We ran r2SCAN+rVV10 on a shorted capacitor of wurtzite Al0.86Sc0.14N (0001) between Ta(111) electrodes (8 cation planes thick, ordered alloy with zigzag chains of the rarer cation, bcc Ta strained to fit the film, abrupt single-domain model) (remark: this method missed its lab check; an electrode reconstructed; includes any change in the interface's bonding) and found that its change in the electron barrier on polarization switching (pointing away from the electrode minus toward it) is 0.06 eV and its effective screening length is 0.002 Å.

We ran RPBE on r2SCAN+rVV10 geometries on a shorted MIM capacitor with a wurtzite Al0.67Sc0.33N(0001) dielectric and Mo(110) electrodes (8 cation planes thick, ordered alloy with zigzag chains of the rarer cation, bcc Mo strained to fit the film, single domain, with Ti in place of the metal of the electrode's first plane at its top interface, at the top electrode) (remark: the same calculation in r2SCAN+rVV10 missed its lab check; an interface reacted; includes any change in the interface's bonding) and found that its change in the electron barrier on polarization switching (pointing away from the electrode minus toward it) is -0.31 eV.

We ran PBEsol on r2SCAN+rVV10 geometries on a short-circuited TiN(111)/HfO2(001)/TiN(111) capacitor with a polar Pca2_1 film and Ti-terminated electrodes (8 cation planes thick, rock-salt TiN strained to fit the film, abrupt single-domain model, polarization counted from cubic fluorite, with 1 O added for each outermost cation at its top interface, at the bottom electrode) (remark: the same calculation in r2SCAN+rVV10 missed its lab check; includes any change in the interface's bonding) and found that its change in the electron barrier on polarization switching (pointing away from the electrode minus toward it) is -0.19 eV.

We ran LDA on r2SCAN+rVV10 geometries on a P4mm PbTiO3(001) ferroelectric capacitor with RuO2-terminated SrRuO3(001) top and bottom electrodes in short circuit (17 cation planes thick, ending in PbO, cubic perovskite SrRuO3 strained to fit the film, abrupt single-domain model, with Ca in place of all the outermost cations at its top interface, at the top electrode) (remark: the same calculation in r2SCAN+rVV10 missed its lab check; sensitive to spin; a band edge is near the Fermi level in r2SCAN+rVV10, so carriers may spill into the film; includes any change in the interface's bonding) and found that its change in the electron barrier on polarization switching (pointing away from the electrode minus toward it) is 1.31 eV.

We ran spin-polarized r2SCAN+rVV10 on geometries relaxed without spin on a polar o-phase (Pca21) Hf0.5Zr0.5O2(001) capacitor with NiO2-terminated LaNiO3(001) top and bottom electrodes shorted together (8 cation planes thick, ordered alloy, cubic perovskite LaNiO3 strained to fit the film, abrupt single-domain model, polarization counted from cubic fluorite) (remark: the same calculation in r2SCAN+rVV10 missed its lab check; the electrode is strained by up to 6.2%; an electrode reconstructed; a band edge is near the Fermi level in r2SCAN+rVV10, so carriers may spill into the film; includes any change in the interface's bonding) and found that its change in the electron barrier on polarization switching (pointing away from the electrode minus toward it) is 0.13 eV.

We ran TASK on r2SCAN+rVV10 geometries on WZ AlN(0001) between (0001)-oriented ruthenium plates with no voltage across them (8 cation planes thick, hcp Ru strained to fit the film, abrupt single-domain model, with 1/3 H added for each outermost cation at its top interface, at the top electrode) (remark: the same calculation in r2SCAN+rVV10 missed its lab check; sensitive to the k-mesh; includes any change in the interface's bonding) and found that its change in the electron barrier on polarization switching (pointing away from the electrode minus toward it) is 0.03 eV.

When a short-circuited TiN(111)/Hf0.5Zr0.5O2(001)/TiN(111) capacitor with a polar Pca2_1 film and Ti-terminated electrodes (8 cation planes thick, ordered alloy, rock-salt TiN strained to fit the film, abrupt single-domain model, polarization counted from cubic fluorite, with Ta in place of the metal of the electrode's first plane at its top interface, at the top electrode) is calculated with PBEsol on r2SCAN+rVV10 geometries (remark: the same calculation in r2SCAN+rVV10 missed its lab check; includes any change in the interface's bonding), the change in the electron barrier on polarization switching (pointing away from the electrode minus toward it) is -0.29 eV.

When a short-circuited Fe(001)/KNbO3(001)/Fe(001) capacitor with a tetragonal P4mm film (17 cation planes thick, ending in KO, bcc Fe strained to fit the film, abrupt single-domain model) is calculated with LDA on r2SCAN+rVV10 geometries (remark: the same calculation in r2SCAN+rVV10 missed its lab check; sensitive to the k-mesh; carriers spilled into the film in r2SCAN+rVV10, so barriers and fields reflect a pinned band edge, not the interface; includes any change in the interface's bonding), the change in the electron barrier on polarization switching (pointing away from the electrode minus toward it) is 0.65 eV.